MACE-MPA-0 (machine-learned potential) gives As2In4NP in Cm (+1% uniaxial strain along [001]) an energy relative to the unstrained structure of 0.533 meV/atom and a σ_uniaxial (tensile > 0) of 0.699 GPa.
MACE-MPA-0 (machine-learned potential) gives O6P2Pd in Pmna (+1.5% uniaxial strain along [100]) an energy relative to the unstrained structure of 0.975 meV/atom and a σ_uniaxial (tensile > 0) of 1.384 GPa.